Compound	Space group	Case	Method	Remark	Result
substitutional Mo on Si sites at the WSi2(110)/TiN(111) interface (tetragonal WSi2, Ti-terminated TiN)	-	one solute atom per 0.71 nm², matched at 4:9 surface cells, rotated by 0.2°, TiN strained by 1.2% and 0.4%	DFT (PBEsol)	not checked against measurements; an idealized interface, with no sites tried inside the TiN	segregation energy at the most stable site, relative to a substitutional site in bulk WSi2 (negative = favorable segregation) -2.50 eV
interstitial H in amorphous In-Ga-Sn oxide (In:Ga:Sn = 4:1:1)	-	charge -1, as a hydroxyl whose O is bonded to Sn at 2.15 Å, In at 2.21 Å, with the next O 1.87 Å from H	DFT (r2SCAN)	a learned potential made the glass; this method's wavenumbers just missed their lab check	harmonic O-H stretching frequency 3506 cm^-1; O-H bond length 0.976 Å; H Bader charge 0.60 e
SiC	F-43m	Ni on Si's site at the Si core of the 90° Shockley partial, Burgers vector 1/6⟨112⟩, line along ⟨110⟩, glide plane (111), core structure: glide set, with the double-period reconstruction, one defect per 12.3 Å of line	DFT (r2SCAN)	this method missed its lab check in Si	defect–dislocation interaction energy, attraction counted as positive, Fermi energy 0.52 eV above the valence band edge 2.66 eV; defect–dislocation interaction energy, attraction counted as positive, Fermi energy 1.72 eV above the valence band edge 1.92 eV
ZrF4 (β polymorph), (-111) surface	-	ligand transfer F* + SOCl2 → Cl* + SOFCl, which hands Cl to a top Zr atom (originally bonded to 6 F), 1.80 nm² cell	transition-state theory on r2SCAN+rVV10	this method missed its lab check on barriers; the barrier may be largely the molecule's release from another site	log10 of the pseudo-first-order rate constant in s⁻¹ per free site, from the gas at 1 Torr and 150 °C -9.2; log10 of the pseudo-first-order rate constant in s⁻¹ per free site, from the gas at 1 Torr and 250 °C -7.4; log10 of the pseudo-first-order rate constant in s⁻¹ per free site, from the gas at 1 Torr and 350 °C -6.2; log10 of the surface reaction rate constant in s⁻¹ at 150 °C, from the adsorbed state -4.8; log10 of the surface reaction rate constant in s⁻¹ at 250 °C, from the adsorbed state -1.5; log10 of the surface reaction rate constant in s⁻¹ at 350 °C, from the adsorbed state 0.6
gas-phase dissociative electron attachment e⁻ + TePhCl → TePh + Cl⁻	-	-	CCSD(T)//ωB97X-D3(BJ)	not checked against measurements	thermodynamic threshold (T = 0 K) -0.96 eV
amorphous In-Zn-O with In:Zn = 1:2	-	O atom (bonded to 1 In and 2 Zn at 1.88 to 2.07 Å), defect-free, quenched sample 6	r2SCAN with semicore states	such values missed their lab check; a learned potential made the glass	¹⁷O NMR quadrupolar coupling parameter C_Q 3.99 MHz
Si (silicon)	-	Ca_i, charge 0, spin 1, about C3v symmetry, nucleus: Si with 4 Si at 2.31 to 2.49 Å and 1 Ca at 2.56 Å, 2.56 Å from the atom with the most spin, mean of 3 alike	DD-PBE0 on HSE06 geometries	probably depends on the cell's size	local spin population from Voronoi analysis 0.030 electrons
alpha-aluminum oxide	-	P_O, charge 0, C2 symmetry	RPBE at r2SCAN's lattice	-	⟨d(P–Al)⟩ over 2 Al neighbors of the defect P 2.102 Å
BAs (boron arsenide)	F-43m	in shear on (111) along [1-10], other stresses relaxed	DFT (r2SCAN)	-	interatomic distance of the most elongated B-As neighbor pair at 38.5% applied shear strain 2.308 Å
monoclinic ZrO2	P21/c	N on O's site next to Y on Zr's site, charge +1, spin 1/2, on the O site with 3 Zr at a mean 2.09 Å, about C1 symmetry, nucleus: Zr with 7 O at 2.07 to 2.32 Å, 3.19 Å from the atom with the most spin	r2SCAN on HSE06 geometries	the isotropic part lacks core polarization; in a test radical the isotropic part was over 25% off the all-electron value	anisotropic component (A∥ − A_iso)/2 of the ⁹¹Zr hyperfine tensor -1.84 MHz
a rearranged form of amorphous SiO2 with OH, after adsorbing 4.1 HF per nm²	-	1.45 nm² cell	r2SCAN+rVV10	a rebuilt layer, which a real surface needn't reach; one patch of a glass that a learned potential made	mean Bader charge of lifted surface O bonded to 1 H from the added atoms, before modification -1.68 e
polar Pca2₁ phase of Hf0.5Zr0.5O2 with 12.5 cat.% Tm and compensating vacancies on 3.12% of O sites	-	stress-free, one quasi-random Hf14Zr14Tm4O62 cell, single domain, axis 1 the long one and 3 along the polarization as counted from fluorite	DFT (r2SCAN)	not checked against measurements	d31 1.5 pm/V; d32 -3.2 pm/V; d15 3.0 pm/V; d24 9.8 pm/V
otherwise clean InN(10-10)	-	reaction Ga(CH3)2* → GaCH3* + CH3* (decomposition of an adsorbed fragment; the group's CH3 moves to a surface In atom that is three or more bonds from its site, and its Ga atom bonds to a surface N atom that is two bonds from its site) at two bonded surface atoms (In-H and N-Ga(CH3)2), 1.61 nm² cell	r2SCAN+rVV10	-	ZPVE correction to the activation barrier -0.04 eV; ΔE_ZPE of the reaction -0.01 eV
baddeleyite-type hafnia	-	W_Hf-Y_Hf associate, charge -1, spin 1, about C1 symmetry	hybrid DFT (HSE06)	-	net spin magnetization summed over all Hf sites 0.06 electrons; net spin magnetization summed over all O sites 0.43 electrons; net spin magnetization summed over all W sites 1.50 electrons; net spin magnetization summed over all Y sites 0.00 electrons
amorphous indium gallium zinc oxide with an atomic ratio of In:Ga:Zn = 2:1:1	-	O atom (bonded to 2 In and 1 Ga; 2.53 Å from the defect) at an O vacancy holding one H (charge +1; as H on metal; the missing O was bonded to 1 In, 2 Ga and 1 Zn; nearest metals Ga at 1.8 Å, Zn at 1.8 Å, In at 2.2 Å, Ga at 2.9 Å and In at 3.7 Å)	LAK on r2SCAN geometries	such values missed their lab check; a learned potential made the glass; the sign means little, as η is near 1	¹⁷O NMR quadrupolar coupling parameter C_Q -4.36 MHz
AlN (aluminum nitride)	-	Ir_Al, charge -2, spin 1, about C3v symmetry, nucleus: N with 4 Al at 1.87 to 1.92 Å, 3.44 Å from the atom with the most spin, mean of 6 alike	hybrid DFT (HSE06)	-	local p-channel spin population (PAW-sphere projection) 0.004 electrons
BN (boron nitride)	F-43m	V_B, net spin 3 μB at charge 0 and 2 μB at charge -1	DD-r2SCAN	such barriers missed their lab check, and real ones can be far lower	ΔEb for h⁺ capture (Marcus), initial charge state -1 1.96 eV
ZrSiO4 (zirconium orthosilicate)	I4_1/amd	H_i-H_i associate, charge -1, spin 1/2, about C1 symmetry, nucleus: O with 1 Si at 1.61 Å and 2 Zr at 2.22 to 2.23 Å, 2.23 Å from the atom with the most spin	DD-PBE0 on HSE06 geometries	this charge is never the stable one; the sign means little, as η is near 1	¹⁷O quadrupole coupling constant -2.63 MHz
nitrogen vacancy with an added chlorine atom near the interface of Si3N4 deposited on the polar faces of Al0.25Ga0.75N	-	1.2 Å into the amorphous Si3N4 from interface 1, the metal face, (0001), of Al0.25Ga0.75N against Si3N4	hybrid DFT (HSE06)	one site in one model; not checked against measurements	reaction energy ΔE of passivation by atom exchange with Cl2 molecules, for a Fermi level in the middle of the Al0.25Ga0.75N band gap (ΔE < 0 if exothermic) -1.53 eV; ΔE_pass for HCl → 1/2 H2 passivation (exothermic < 0), EF at midgap of Al0.25Ga0.75N -0.55 eV
molybdenum at the coincidence-lattice interface of iridium (111) with the (0001) face of β-phase Si3N4	-	substituting on the most open Ir site, one solute atom per 1.60 nm², matched at 25:3 surface cells, rotated by 30°, Si3N4 strained by 3.2% and 3.2%	DFT (r2SCAN)	not checked against measurements; an idealized interface, with no sites tried inside the Si3N4	energy change on moving the solute from a substitutional site in bulk Ir to the segregation site 0.34 eV
amorphous indium gallium zinc oxide with an atomic ratio of In:Ga:Zn = 1:1:2	-	O atom (bonded to 4 Zn; 2.94 Å from the defect) at an O vacancy (charge +2; the missing O was bonded to 1 Ga and 3 Zn; nearest metals Zn at 2.1 Å, Zn at 2.3 Å, Ga at 2.9 Å, Zn at 2.9 Å and Zn at 3.4 Å)	DFT (r2SCAN)	such values missed their lab check; a learned potential made the glass	¹⁷O NMR quadrupolar coupling parameter C_Q -1.24 MHz; EFG asymmetry parameter η 0.81
bilayer of MoSiGeN4 (N-Ge-N-Mo-N-Si-N from the bottom) on MoSi2N4 in AbBcBbA AcCbCcA stacking	-	sites lettered from the bottom, anions in capitals, strained to a common lattice	r2SCAN+rVV10	not checked against measurements	energy of this stacking minus that of AbBcBbA BaAcAaB stacking 84.51 meV per unit cell; interlayer spacing d (between the facing atomic planes) 3.416 Å; potential step (top vacuum minus bottom vacuum) 570.9 mV
first transition state for breaking the Si-N bond between Si(CH2SiH3)(OH)2 and NHSiH3 (SiCN cluster model) by HF2⁻ in the presence of NH4⁺ in water	-	3 further explicit waters, etchant at 1 mol/L, its parts already together, associative path; at this point: Si-F forms	ωB97M-V/SMD//B3LYP-D4	-	Wiberg bond index of the Si–N bond to the leaving group 0.51; central Si atomic charge (IAO) 1.77 e; IAO charge on the leaving N -0.95 e; Si-F Wiberg bond order (forming bond) 0.14
C on Si's site with added F near the interface of nitrided SiO2 on the polar faces of 4H-SiC	-	0.7 Å into the 4H-SiC from interface 1, the Si face, (0001), of 4H-SiC against nitrided SiO2	HISS	one site in one model; a metastable level in HSE06; the same calculation in HSE06 missed its lab check	ε(+3/+2) − E_VBM, 4H-SiC 1.74 eV; ε(+1/0) − E_VBM, 4H-SiC 2.04 eV; ε(0/-1) − E_VBM, 4H-SiC 1.99 eV